Formula & Space group & Case & Theory & Remark & on-site force constant of Pd along the softest direction [eV/Å²] & Intermediate principal on-site spring constant k$_{mid}$ of palladium [eV/Å²] & on-site spring constant k$_{max}$ of palladium in the direction of greatest stiffness [eV/Å²] \\
\hline
4H-SiC & P63mc & Pd on C's site, 4H polytype, hexagonal (h) C site, neutral & HSE06 & from a small supercell, whose images affect the defect strongly & 13.7 & 14.7 & 23.8 \\